First-principles data

(0 1 0)-oriented monoclinic CuHgInTe3 surface (#8), 8.9 Å thick / r2SCAN meta-GGA / surface formation energy: 0.26 J m⁻²
(11-20)-oriented trigonal CsCdBiBr6 surface (#149), 14.5 Å thick / r2SCAN meta-GGA / surface formation energy: 0.14 J m⁻²
(11-20)-oriented hexagonal germanium carbide surface (#187), 4.8 Å thick / r2SCAN+D3(BJ) / surface formation energy: 2.14 J m⁻²
(0 0 1)-oriented monoclinic Zr8CN2 surface (#12), 9.7 Å thick / PET-OMAD-S (machine-learned potential) / surface formation energy: 1.30 J m⁻²
Zr2TiNb2N5 (I4mm), (110) surface, 4.4 Å film / HSE06 hybrid DFT (remark: doubtful: it includes the strain energy of another functional's geometry) / surface formation energy: 1.36 J m⁻²
(0 1 0)-oriented monoclinic Ge6TeSe5 surface (#8), 5.9 Å thick / LAK (remark: doubtful: it includes the strain energy of another functional's geometry) / surface formation energy: 0.28 J m⁻²
(1 0 1)-oriented tetragonal TiNb2Ga4 surface (#139), 4.2 Å thick / MACE-MPA-0 (machine-learned potential) / surface formation energy: 1.24 J m⁻²
(0 0 1)-oriented orthorhombic molybdenum disilicide surface (#62), 12.5 Å thick / DFT-LDA (remark: doubtful: it includes the strain energy of another functional's geometry) / surface formation energy: 3.02 J m⁻²
(1 1 0)-oriented tetragonal Sc3BiTe2 surface (#139), 11.7 Å thick / r2SCAN+D3(BJ)-ATM / surface formation energy: 0.48 J m⁻²
CdSiN2 (Pna21), (010) surface, 13.3 Å film / SevenNet-0 (machine-learned potential) / surface formation energy: 1.50 J m⁻²
La4As2TeS (Imma), (110) surface, 15.3 Å film / HSE06 hybrid DFT (remark: doubtful: it includes the strain energy of another functional's geometry) / surface formation energy: 0.54 J m⁻²
Ti2Fe3Pt4 (C2/m), (001) surface, 23.0 Å film / EAM (force field) / surface formation energy: 2.48 J m⁻²
NiCu2Al (I4/mmm), (100) surface, 3.5 Å film / HSE06 hybrid DFT (remark: doubtful: it includes the strain energy of another functional's geometry) / surface formation energy: 1.78 J m⁻²
(1 0 0)-oriented tetragonal TaCo2Al5 surface (#139), 3.9 Å thick / HSE06 hybrid DFT (remark: doubtful: it includes the strain energy of another functional's geometry) / surface formation energy: 1.91 J m⁻²
MgCu2SiS2Se2 (Fmm2), (110) surface, 11.0 Å film / r2SCAN meta-GGA / surface formation energy: 0.71 J m⁻²
(0 1 0)-oriented orthorhombic Ca6Zn5Ga surface (#65), 22.9 Å thick / r2SCAN+SOC (remark: doubtful: it includes the strain energy of another functional's geometry) / surface formation energy: 0.74 J m⁻²
(10-10)-oriented hexagonal ruthenium monoboride surface (#194), 7.4 Å thick / vdW-DF-C09 (remark: doubtful: it includes the strain energy of another functional's geometry) / surface formation energy: 2.79 J m⁻²
(10-11)-oriented rhombohedral Li4BaAs2 surface (#166), 11.4 Å thick / DFT (PBEsol) / surface formation energy: 0.54 J m⁻²
(1 1 0)-oriented monoclinic Sr4O3F2 surface (#12), 10.2 Å thick / r2SCAN meta-GGA / surface formation energy: 1.22 J m⁻²
(0 1 0)-oriented alpha-niobium subcarbide surface (#62), 4.6 Å thick / r2SCAN+SOC (remark: doubtful: it includes the strain energy of another functional's geometry) / surface formation energy: 3.08 J m⁻²
Ca3Cu2Al7 (C2/m), (100) surface, 9.0 Å film / DFT (PBEsol) / surface formation energy: 1.11 J m⁻²
TaV2Ru (F-43m), (110) surface, 4.3 Å film / TM (remark: doubtful: it includes the strain energy of another functional's geometry) / surface formation energy: 3.05 J m⁻²
(1 0 0)-oriented monoclinic TlFeS2 surface (#12), 10.1 Å thick / r2SCAN meta-GGA (remark: not the ground state; doubtful) / surface formation energy: 0.24 J m⁻²
VCo3Ga2 (P4/mmm), (110) surface, 7.6 Å film / HSE06 hybrid DFT (remark: doubtful: it includes the strain energy of another functional's geometry) / surface formation energy: 2.15 J m⁻²